Calculated properties

compound, symmetry, system, theory, remark, result
rhombohedral AlAuTe₂, R3̄m, -, MS-PBEl, -, V/N 30.0 Å^3/atom
orthorhombic RbO₂Cl, Cmcm, +5.4% shear strain between [001] and [100], r²SCAN+D4, -, strain energy 1.129 meV/atom; shear stress component 0.343 GPa
monoclinic Al₃Pt, P2₁/m, -, LDA, -, calculated VBM–CBM gap 0.00 eV
monoclinic SnZnCu₂SeTe₃, Cm, -, PET-OMat-S (machine-learned potential), -, lowest zone-center optical phonon frequency (negative if imaginary) 49.11 1/cm
monoclinic K₂SCl₆, C2/m, -, PBEsol, -, elastic-constant Debye temperature TD 212.5 K
rhombohedral CdAg₂GeCl₆, R3, -, PBEsol, without LO-TO splitting, ω_max(Γ) 249 1/cm
hexagonal CaTe, P6₃/mmc, "at 1.5 GPa, started as wurtzite", r²SCAN+rVV10, -, enthalpy relative to the NiAs-type phase 195.9 meV/atom
trigonal Al₂Cu₃PdZr₂, P3m1, -, PBEsol, -, V/N 15.5 Å^3/atom